Simulation summary

When MgHfF6 [Fm-3m, cubic] is calculated with hybrid DFT (HSE06), the electronic permittivity is 1.88, the refractive index is 1.37, the birefringence is 0.000, the reflectance below the gap is 0.024 and the electronic polarisability is 6.81 Å³ per formula unit. We ran hybrid DFT (HSE06) on CeHf7O16 [P-1] and found that its electronic permittivity is 4.40, its refractive index is 2.10, its birefringence is 0.069, its reflectance below the gap is 0.126 and its electronic polarisability is 36.3 Å³ per formula unit. We ran r²SCAN and HSE06 on CaCuGe2O6 [P21/c, monoclinic] and found that its electronic permittivity is 3.46, its ionic permittivity is 7.27, its refractive index is 1.86, its birefringence is 0.054, its reflectance below the gap is 0.090 and its electronic polarisability is 12.6 Å³ per formula unit. We ran hybrid DFT (HSE06) on RbBiS2 [R-3m, rhombohedral] and found that its electronic permittivity is 6.72, its refractive index is 2.59, its birefringence is 0.689, its reflectance below the gap is 0.197 and its electronic polarisability is 17.8 Å³ per formula unit. We ran r²SCAN and HSE06 on Ba2CuTaO6 [Fm-3m, cubic] and found that its electronic permittivity is 7.59, its ionic permittivity is 27.0, its refractive index is 2.75, its birefringence is 0.000, its reflectance below the gap is 0.218 and its electronic polarisability is 21.5 Å³ per formula unit. We ran hybrid DFT (HSE06) on LaCu3Co4O12 [Im-3, cubic] and found that its electronic permittivity is 7.66, its refractive index is 2.77, its birefringence is 0.000, its reflectance below the gap is 0.220 and its electronic polarisability is 30.1 Å³ per formula unit. When BaSr2CaS4 [P2/m] is calculated with hybrid DFT (HSE06), the electronic permittivity is 4.32, the refractive index is 2.08, the birefringence is 0.004, the reflectance below the gap is 0.123 and the electronic polarisability is 27.7 Å³ per formula unit. When C4H8MnN2O6 [C2/c, monoclinic] is calculated with hybrid DFT (HSE06), the electronic permittivity is 2.42, the refractive index is 1.56, the birefringence is 0.200, the reflectance below the gap is 0.047 and the electronic polarisability is 15.6 Å³ per formula unit. When SrMn(SeO3)2 [P21/c, monoclinic] is calculated with r²SCAN+U and HSE06, the electronic permittivity is 2.97, the ionic permittivity is 3.92, the refractive index is 1.72, the birefringence is 0.038, the reflectance below the gap is 0.071 and the electronic polarisability is 15.1 Å³ per formula unit. When RbMnP [P4/nmm] is calculated with hybrid DFT (HSE06), the electronic permittivity is 6.46, the refractive index is 2.54, the birefringence is 0.424, the reflectance below the gap is 0.189 and the electronic polarisability is 11.1 Å³ per formula unit. When Na2LiAlF6 [P21/c] is calculated with hybrid DFT (HSE06), the electronic permittivity is 1.87, the refractive index is 1.37, the birefringence is 0.001, the reflectance below the gap is 0.024 and the electronic polarisability is 5.57 Å³ per formula unit. We ran hybrid DFT (HSE06) on LuRhO3 perovskite and found that its electronic permittivity is 6.14, its refractive index is 2.48, its birefringence is 0.093, its reflectance below the gap is 0.181 and its electronic polarisability is 8.34 Å³ per formula unit. We ran hybrid DFT (HSE06) on Si [P21/m, monoclinic] and found that its electronic permittivity is 11.3, its refractive index is 3.36, its birefringence is 0.151, its reflectance below the gap is 0.293 and its electronic polarisability is 3.82 Å³ per formula unit. In experiments on Si (Fd-3m), the refractive index is 3.49 (average index). In experiments on Si (phase not stated), the electronic permittivity is 12 (optical dielectric constant). When Ta3O6N [Cm, monoclinic] is calculated with DFT (r2SCAN) (remark: has imaginary modes), the electronic permittivity is 5.20, the refractive index is 2.28, the birefringence is 0.012, the reflectance below the gap is 0.152, the electronic polarisability is 19.1 Å³ per formula unit and the highest polar longitudinal frequency is 1039 cm-1. When ScSnTaO6 [P42nm, tetragonal] is calculated with DFT (r2SCAN), the electronic permittivity is 4.53, the ionic permittivity is 17.7, the refractive index is 2.13, the birefringence is 0.123, the reflectance below the gap is 0.130 and the electronic polarisability is 13.9 Å³ per formula unit. When Ga2Se5 [I4/m] is calculated with hybrid DFT (HSE06), the electronic permittivity is 9.40, the refractive index is 3.07, the birefringence is 0.608, the reflectance below the gap is 0.258 and the electronic polarisability is 30.0 Å³ per formula unit. We ran hybrid DFT (HSE06) on Er2Sn2O7 [Fd-3m] and found that its electronic permittivity is 3.83, its refractive index is 1.96, its birefringence is 0.000, its reflectance below the gap is 0.105 and its electronic polarisability is 16.0 Å³ per formula unit. We ran hybrid DFT (HSE06) on Y2WO6 [P212121, orthorhombic] and found that its electronic permittivity is 4.06, its refractive index is 2.01, its birefringence is 0.029, its reflectance below the gap is 0.113 and its electronic polarisability is 14.1 Å³ per formula unit. We ran DFT (r2SCAN) on KClO3 [Pnma, orthorhombic] and found that its electronic permittivity is 2.24, its ionic permittivity is 2.32, its refractive index is 1.50, its birefringence is 0.077, its reflectance below the gap is 0.039 and its electronic polarisability is 5.93 Å³ per formula unit. When KClO3 (P21/m) is measured, the size of the birefringence is 0.115 (at 589 nm). When KClO3 (monoclinic, P21/m) is measured, the refractive index is 1.409 (at 589 nm, lower of two listed indices). When Ag2CdSiS4 [I-42m] is calculated with hybrid DFT (HSE06), the electronic permittivity is 5.44, the refractive index is 2.33, the birefringence is 0.025, the reflectance below the gap is 0.160 and the electronic polarisability is 25.4 Å³ per formula unit. When MoTeO6 [R-3, rhombohedral] is calculated with hybrid DFT (HSE06), the electronic permittivity is 5.64, the refractive index is 2.37, the birefringence is 0.063, the reflectance below the gap is 0.166 and the electronic polarisability is 14.0 Å³ per formula unit. We ran r²SCAN and r²SCAN+rVV10 on C4H7LiO2 [P21/c] and found that its electronic permittivity is 2.29, its ionic permittivity is 0.74, its refractive index is 1.51, its birefringence is 0.084, its reflectance below the gap is 0.042 and its electronic polarisability is 8.71 Å³ per formula unit. When Bi2MgPdO6 [P21/c, monoclinic] is calculated with hybrid DFT (HSE06), the electronic permittivity is 6.64, the refractive index is 2.58, the birefringence is 0.277, the reflectance below the gap is 0.194 and the electronic polarisability is 19.3 Å³ per formula unit. When RbFe2S3 [Cmcm, orthorhombic] is calculated with hybrid DFT (HSE06), the electronic permittivity is 5.16, the refractive index is 2.27, the birefringence is 0.638, the reflectance below the gap is 0.151 and the electronic polarisability is 20.2 Å³ per formula unit. We ran r²SCAN+U and HSE06 on Mg3VO4 [P2/c, monoclinic] and found that its electronic permittivity is 3.47, its ionic permittivity is 5.92, its refractive index is 1.86, its birefringence is 0.064, its reflectance below the gap is 0.091 and its electronic polarisability is 8.18 Å³ per formula unit. We ran hybrid DFT (HSE06) on C4H8ClLiO2 [P212121, orthorhombic] and found that its electronic permittivity is 2.34, its refractive index is 1.53, its birefringence is 0.029, its reflectance below the gap is 0.044 and its electronic polarisability is 11.1 Å³ per formula unit. When Ca8PtN4 [F-43m, cubic] is calculated with hybrid DFT (HSE06), the electronic permittivity is 10.9, the refractive index is 3.30, the birefringence is 0.000, the reflectance below the gap is 0.286 and the electronic polarisability is 53.7 Å³ per formula unit. We ran DFT (r2SCAN) on ScIn(AsO4)2 [I-4m2, tetragonal] and found that its electronic permittivity is 3.75, its ionic permittivity is 7.63, its refractive index is 1.94, its birefringence is 0.139, its reflectance below the gap is 0.102 and its electronic polarisability is 16.2 Å³ per formula unit. We ran hybrid DFT (HSE06) on NiScGaO4 [Imma, orthorhombic] and found that its electronic permittivity is 3.99, its refractive index is 2.00, its birefringence is 0.038, its reflectance below the gap is 0.111 and its electronic polarisability is 9.02 Å³ per formula unit. When As2Te2S [R-3m] is calculated with hybrid DFT (HSE06), the electronic permittivity is 25.9, the refractive index is 5.09, the birefringence is 1.883, the reflectance below the gap is 0.451 and the electronic polarisability is 27.3 Å³ per formula unit. We ran hybrid DFT (HSE06) on HgBeTe2 [Pmc21, orthorhombic] and found that its electronic permittivity is 8.63, its refractive index is 2.94, its birefringence is 0.098, its reflectance below the gap is 0.242 and its electronic polarisability is 19.1 Å³ per formula unit. We ran hybrid DFT (HSE06) on Y3BiRu4O14 [R-3m, rhombohedral] and found that its electronic permittivity is 7.00, its refractive index is 2.65, its birefringence is 0.158, its reflectance below the gap is 0.204 and its electronic polarisability is 42.2 Å³ per formula unit.